Calculated properties

Fe3Ni2Pd (Cmmm), (131) surface, Fe3Ni2Pd termination above Fe3Ni2Pd
functional: r²SCAN
specific surface energy: 2.11 J m⁻²

ordered Ta0.75Nb0.25C (Cmmm), (110) surface, a half layer of TaNb termination above 2 C
functional: r²SCAN
specific surface energy: 3.57 J m⁻²